First-principles data

When ScCoGa$_5$ (P4/mmm, #123) is calculated with r2SCAN, the heat of formation is -0.44 eV/atom.
When Ag2SeO4 (Fddd) is calculated with r2SCAN, the heat of formation is -0.54 eV/atom. When Ag2SeO4 (Fddd) is measured, the formation enthalpy is -94.7 kcal/mol (298 K).
We ran r2SCAN on NpAsS (P21/m) and found that its heat of formation is -1.65 eV/atom.
When RhCu$_4$Zn (Cmmm, #65) is calculated with PBE, the heat of formation is -0.10 eV/atom.
We ran r2SCAN+rVV10 on TaVO$_5$ (Pnma, #62) and found that its heat of formation is -2.83 eV/atom.
We ran r2SCAN on YIrGa (Pnma) and found that its heat of formation is -0.94 eV/atom.
We ran PBEsol on AcGaGe (Imma, #74) and found that its heat of formation is -0.71 eV/atom.
We ran r2SCAN+rVV10 on VRh$_3$ (Pm$\bar{3}$m, #221) and found that its heat of formation is -0.42 eV/atom.
When nisbite (nickel diantimonide) is calculated with r2SCAN, the heat of formation is -0.19 eV/atom. Measurements on it find a formation enthalpy of -74.1 kJ/mol, or -0.256 eV/atom (ε).
When RaWOS$_3$ (P1, #1) is calculated with r2SCAN+rVV10, the heat of formation is -1.59 eV/atom.
When BiSb$_3$O$_4$F$_{12}$ (P1, #1) is calculated with HSE06+D3, the heat of formation is -1.86 eV/atom.
We ran r2SCAN on Ac$_2$SnTe (R$\bar{3}$m, #166) and found that its heat of formation is -1.40 eV/atom.
We ran PBEsol on La$_2$Sc$_2$Sn$_2$C (I4/mmm, #139) and found that its heat of formation is -0.83 eV/atom.
We ran r2SCAN on Y$_3$Cu$_2$Al$_7$ (R$\bar{3}$m, #166) and found that its heat of formation is -0.54 eV/atom.
We ran r2SCAN on NaPF$_6$ (sodium hexafluorophosphate) (Fm$\bar{3}$m, #225) and found that its heat of formation is -2.95 eV/atom.
When PbPtF6 (R-3) is calculated with optB86b-vdW, the heat of formation is -1.88 eV/atom.